Fm-3m SrF2(111) on I41/amd CaCrO4(100) was studied in r2SCAN+rVV10 with HSE06 band edges, where its valence offset (film less substrate) equals -1.18 eV and its conduction offset (film less substrate) equals 4.33 eV.
the cubic indium arsenide (110)/orthorhombic barium metaniobate (010) heterointerface was studied in r2SCAN+rVV10 with HSE06 band edges, where its valence offset (film less substrate) equals 3.17 eV and its conduction offset (film less substrate) equals -0.881 eV.
Within r2SCAN+rVV10 with HSE06 band edges, the pyrochlore calcium pyrotantalate (100)/tetragonal zirconia(001) heterointerface is found to have a valence offset (film less substrate) of 3.01 eV and a conduction offset (film less substrate) of 1.03 eV.
Within r2SCAN+rVV10 with HSE06 band edges, the orthorhombic yttrium fluoride (101)/cubic calcium fluoride (111) heterointerface is found to have a valence offset (film less substrate) of -0.726 eV and a conduction offset (film less substrate) of 0.0950 eV.
R-3 MgPdF6(01-12) on C2/c LuNbO4(010) was studied in r2SCAN+rVV10 with HSE06 band edges, where its valence offset (film less substrate) equals -1.39 eV and its conduction offset (film less substrate) equals -2.35 eV.
Within r2SCAN+rVV10 with HSE06 band edges, the cubic magnesium sulfide (100)/tetragonal zinc thiogallate (100) heterointerface is found to have a valence offset (film less substrate) of 2.32 eV and a conduction offset (film less substrate) of 2.58 eV.
Within r2SCAN+rVV10 with HSE06 band edges, the tetragonal nickel fluoride (101)/orthorhombic Te2SO7(110) heterointerface, coincidence cell 2 is found to have a valence offset (film less substrate) of -0.0211 eV and a conduction offset (film less substrate) of 1.14 eV.
Within r2SCAN+rVV10 with HSE06 band edges, the cubic calcium fluoride (110)/hexagonal zinc oxide (11-20) heterointerface, coincidence cell 3 is found to have a valence offset (film less substrate) of -2.74 eV and a conduction offset (film less substrate) of 4.23 eV.
Within r2SCAN+rVV10 with HSE06 band edges, the zircon-type gadolinium vanadate (100)/tetragonal lutetium orthovanadate (100) heterointerface (remark: 4f levels left out) is found to have a valence offset (film less substrate) of -0.193 eV and a conduction offset (film less substrate) of -0.155 eV.
Within r2SCAN+rVV10 with HSE06 band edges, F-43m InP(110) on Pmc21 ScAlN2(010) [wurtzite (10-10)] is found to have a valence offset (film less substrate) of 1.17 eV and a conduction offset (film less substrate) of -1.66 eV.
Fm-3m CaO(100) on P3121 Te(10-10) was studied in r2SCAN+rVV10 with HSE06 band edges, where its valence offset (film less substrate) equals -1.19 eV and its conduction offset (film less substrate) equals 3.71 eV.
the monoclinic hafnium triselenide (001)/antiperovskite Sr3BiN(110) heterointerface was studied in r2SCAN+rVV10 with HSE06 band edges, where its valence offset (film less substrate) equals -0.827 eV and its conduction offset (film less substrate) equals -0.725 eV.